Calculated properties

crystal & space group & system & functional & remark & ionization energy [eV] \\
\hline
Tl2MnSnCl6 & R-3 & (11-20) surface, 3.7 Å film & DFT (r2SCAN) & not the ground state & 5.58 \\